DFT results

At the GGA-PBE level, Sn₂O₃ (P2₁/c) (cell parameters taken from Pb₂O₃) shows a calculated smallest direct gap of 1.404 eV.
At the HSE level, LaKNBr (R3m) (biaxially strained by +1.6% in the (112̄0) plane) shows a calculated smallest direct gap of 3.662 eV.
According to HSE06@PBE, an ultrathin sheet of Ga₄In₂Se₃S₃ (uniaxial ε = +6% along the shortest lattice translation) has a calculated smallest direct gap of 2.415 eV.
According to HSE, Sn₄Pt₃PdTi₄ (P4̄3m) has a calculated smallest direct gap of 1.090 eV.